First-principles data

When BePt2Sc in Amm2 is calculated with r2SCAN, the net magnetic moment μ is 0.00 μB/atom.
When F3Fe7O9 in P1 is calculated with r²SCAN+U, the net magnetic moment μ is 0.26 μB/atom.
When CsLiCd3O4 in C2/m is calculated with r2SCAN, the net magnetic moment μ is 0.00 μB/atom.
When LiNiO2 in P2/c is calculated with r²SCAN+U, the net magnetic moment μ is 0.00 μB/atom.